Calculated properties

DFT-PBEsol predicts that Co-site Zn (ZnCo) in CoPdNi<sub>2</sub> (P4/mmm) (1 in 8) has a density of states within about 0.4 eV of the Fermi energy of 1.222 states/eV per atom, a spin polarisation near the Fermi level of -56.48 %, a total magnetic moment per cell of 23.64 μ_B and a largest on-site spin moment of 1.810 μ_B.
DFT-HSE06 gives neutral Ni on the Sn site (NiSn) (9-fold site) in Ca<sub>2</sub>NiSn<sub>2</sub> (C2/m) (30-atom cell) a density of states within about 0.4 eV of the Fermi energy of 0.409 states/eV per atom.
DFT-r2SCAN predicts that Sc<sub>5</sub>Rh<sub>6</sub>Ga (Immm) has a density of states within about 0.4 eV of the Fermi energy of 0.303 states/eV per atom.
DFT (LDA) predicts that Ni<sub>6</sub>BSi<sub>2</sub> (P31m) has a density of states within about 0.4 eV of the Fermi energy of 0.490 states/eV per atom.
SCAN+rVV10 predicts that YHf<sub>2</sub>Rh<sub>3</sub> (P4/mmm) has a density of states within about 0.4 eV of the Fermi energy of 0.644 states/eV per atom.
DFT-HSE06 predicts that Si substituting for Ga (site 3 of 3) in Y2PdCu3Ga4 (C222) (1 in 12) has a density of states within about 0.4 eV of the Fermi energy of 0.398 states/eV per atom.
DFT (LDA) predicts that cubic TiAl<sub>3</sub> has a density of states within about 0.4 eV of the Fermi energy of 0.563 states/eV per atom.
WC gives B2 RhAl (Pm-3m) a density of states within about 0.4 eV of the Fermi energy of 0.353 states/eV per atom.
DFT-PBEsol predicts that neutral Ni on the Ir site (NiIr) in CaIrNi (C2/m) (36-atom cell) has a density of states within about 0.4 eV of the Fermi energy of 0.755 states/eV per atom.
vdW-DF-C09 predicts that Ti-site vanadium in Ti<sub>2</sub>Rh<sub>4</sub>Ni<sub>2</sub>B (I4/mmm) (1 in 8) has a density of states within about 0.4 eV of the Fermi energy of 0.582 states/eV per atom.
DFT-r2SCAN gives a neutral Y vacancy in YScSe2 (R3m) (28-atom cell) a density of states within about 0.4 eV of the Fermi energy of 0.407 states/eV per atom.
DFT-r2SCAN predicts that a neutral P-on-Bi antisite in Ti2PBi (P63/mmc) (32-atom cell) has a density of states within about 0.4 eV of the Fermi energy of 0.542 states/eV per atom.
DFT-r2SCAN predicts that Sb-site Ti (TiSb) in Cu<sub>3</sub>SbS<sub>4</sub> (Pmn2<sub>1</sub>) (1 in 4) has a density of states within about 0.4 eV of the Fermi energy of 0.359 states/eV per atom.
HISS gives NbS<sub>2</sub> (P4<sub>2</sub>/mnm) a density of states within about 0.4 eV of the Fermi energy of 0.384 states/eV per atom.
r2SCAN+SOC gives La<sub>2</sub>Rh<sub>2</sub>In<sub>3</sub> (C2/m) a density of states within about 0.4 eV of the Fermi energy of 0.607 states/eV per atom.
rVV10 gives Br-site Te (TeBr) (next to 3 Mn) in MnFeBr<sub>4</sub> (R-3m) (1 in 16) a density of states within about 0.4 eV of the Fermi energy of 0.568 states/eV per atom, a spin polarisation near the Fermi level of -51.58 %, a total magnetic moment per cell of 34.82 μ_B and a largest on-site spin moment of 4.502 μ_B.
v2-sregTM gives Ni<sub>2</sub>B (I4/mcm) a density of states within about 0.4 eV of the Fermi energy of 0.649 states/eV per atom.
DFT-PBEsol gives B-site Se (SeB) in Pt<sub>2</sub>B (P6<sub>3</sub>/mmc) (1 in 8) a density of states within about 0.4 eV of the Fermi energy of 0.466 states/eV per atom.
OFR2 predicts that Ba substituting for Sr in Sr2Pt3AgSb4 (C222) (1 in 6) has a density of states within about 0.4 eV of the Fermi energy of 0.386 states/eV per atom.
DFT-HSE06 predicts that Ni3Cu5In4 (P-3m1) has a density of states within about 0.4 eV of the Fermi energy of 0.300 states/eV per atom.
DFT-HSE06 predicts that a neutral Co vacancy in W3CoB3 (Cmcm) (42-atom cell) has a density of states within about 0.4 eV of the Fermi energy of 0.267 states/eV per atom.
BEEF-vdW gives In-site Sn (SnIn) in Zr<sub>2</sub>Pd<sub>2</sub>Ag<sub>2</sub>InAl (P-4m2) (1 in 4) a density of states within about 0.4 eV of the Fermi energy of 0.388 states/eV per atom.
optB88-vdW gives Mg-site Li (LiMg) (next to 1 Au, 8 Mg and 3 Pt) in Mg<sub>7</sub>Pt<sub>2</sub>Au<sub>2</sub> (Imm2) (7.14% Li) a density of states within about 0.4 eV of the Fermi energy of 0.330 states/eV per atom.
DFT-r2SCAN gives Cu substituting for Zn in YZnGe (P63/mmc) (1 in 12) a density of states within about 0.4 eV of the Fermi energy of 0.220 states/eV per atom.
DFT-r2SCAN predicts that Al-site Si (SiAl) (next to 6 Al, 6 Cu and 2 Ni) in Ir<sub>2</sub>NiCu<sub>2</sub>Al<sub>5</sub> (Amm2) (1 in 20) has a density of states within about 0.4 eV of the Fermi energy of 0.286 states/eV per atom.
DFT-HSE06 predicts that In<sub>3</sub>AlAs<sub>4</sub> (R-3m) has a density of states within about 0.4 eV of the Fermi energy of 0.402 states/eV per atom.
DFT-HSE06 gives Ge-site Sn (SnGe) in MgYGe (I4/mmm) (1 in 10) a density of states within about 0.4 eV of the Fermi energy of 0.272 states/eV per atom.
DFT-HSE06 predicts that Ca<sub>3</sub>Mg<sub>2</sub>Ag (P4/mmm) has a density of states within about 0.4 eV of the Fermi energy of 0.625 states/eV per atom.
DFT-PBEsol predicts that Pb substituting for Si (4-fold site) in La2Pt4AlSi3 (C222) (1 in 9) has a density of states within about 0.4 eV of the Fermi energy of 0.530 states/eV per atom.
r2SCAN+rVV10 gives YSc<sub>2</sub>Pd<sub>4</sub>Zn (R-3m) a density of states within about 0.4 eV of the Fermi energy of 0.585 states/eV per atom.
DFT-PBEsol predicts that a neutral Ag vacancy in La2AgAl7 (P4mm) (40-atom cell) has a density of states within about 0.4 eV of the Fermi energy of 0.378 states/eV per atom.
AM05 gives Ni substituting for Pd (site 1 of 2) in CoPd (P-6m2) (25% Ni) a density of states within about 0.4 eV of the Fermi energy of 1.132 states/eV per atom, a spin polarisation near the Fermi level of -57.62 %, a total magnetic moment per cell of 8.527 μ_B and a largest on-site spin moment of 1.852 μ_B.